Simulation summary

- hydrogenated amorphous silicon carbonitride (SiCN:H) with 21% H: r²SCAN on r²SCAN+rVV10 cells (remark: the glass is a bond-switching model) static dielectric constant 7.48, electronic dielectric constant 4.29